Calculated properties

We ran r2SCAN meta-GGA on monoclinic GaYSrTe₄ (space group P2₁/m) and found that its formation enthalpy is -1.26 eV/atom.
We ran r2SCAN meta-GGA on tetragonal Sn₄CrTi₂ (space group P4/mmm) and found that its formation enthalpy is -0.06 eV/atom.
When orthorhombic Sn₃O₅ (space group Pbca) is calculated with r2SCAN+rVV10, the formation enthalpy is -1.82 eV/atom.
When La3YO6 (space group P-3m1) is calculated with r2SCAN meta-GGA, the formation enthalpy is -3.71 eV/atom.
When hexagonal Co₃TcTh (space group P6̄m2) is calculated with r2SCAN meta-GGA, the formation enthalpy is 0.23 eV/atom.
When trigonal PdReP₂ (space group P3̄m1) is calculated with r2SCAN+rVV10, the formation enthalpy is -0.15 eV/atom.
We ran r2SCAN+U on triclinic Sc₃NiO₆ (space group P1) and found that its formation enthalpy is -3.16 eV/atom.
When hexagonal Bi₂PN (space group P6̄2m) is calculated with r2SCAN+rVV10, the formation enthalpy is 0.17 eV/atom.